Simulation summary

| compound | theory | remark | result |
|---|---|---|---|
| BO adsorbed on the Si-terminated CoSi<sub>2</sub>(111) surface | RPBE//rev-vdW-DF2 | the same calculation in rev-vdW-DF2 missed its lab check | formation energy w.r.t. BH<sub>3</sub>(g) + H<sub>2</sub>O(g) + H<sub>2</sub>(g) -1.54 eV |
| SiHN(CH<sub>3</sub>)<sub>2</sub> adsorbate on Mo(111) | RPBE//rev-vdW-DF2 | the same calculation in rev-vdW-DF2 missed its lab check | E<sub>f</sub> (vs. CH<sub>4</sub>(g), NH<sub>3</sub>(g), SiH<sub>4</sub>(g), H<sub>2</sub>(g)) 0.16 eV |